With DFT-r2SCAN, we obtain for CuCsF₄ in P4/nmm a crystal density of 4.82 g cm⁻³ and an E_coh of 3.51 eV/atom.